Crystal, Case, Method, Remark, Stable charge across the gap of Si0.75Ge0.25 [e]
Si dangling bond (backed by two O and one Si) with added Cl near the interface of SiO2 on Si0.75Ge0.25(110) strained to Si, "z = 1.4 Å into amorphous SiO2, with z = 0 at interface 1", HISS, one site in one model; shallow levels aren't counted; a lower structure may be missing, 0.00
a Si dangling bond (backed by two Ge and one Si) with added O near the interface of HfO2/SiO2 on Si0.75Ge0.25(001) strained to Si, "0.6 Å into the Si0.75Ge0.25 from interface 4, the lower (001) face of Si0.75Ge0.25 against SiO2", HSE, one site in one model; shallow levels aren't counted; a lower structure may be missing; the passivant also bonds to other atoms, -1